First-principles data

## InSb [F-43m], in tension along [100], other stresses relaxed
DFT (r2SCAN) results
length of the most stretched In–Sb bond at 0% tensile strain: 2.840 Å
length of the most stretched In–Sb bond at 1% tensile strain: 2.843 Å
length of the most stretched In–Sb bond at 2.5% tensile strain: 2.848 Å
length of the most stretched In–Sb bond at 5% tensile strain: 2.858 Å
length of the most stretched In–Sb bond at 7.5% tensile strain: 2.870 Å
length of the most stretched In–Sb bond at 10% tensile strain: 2.884 Å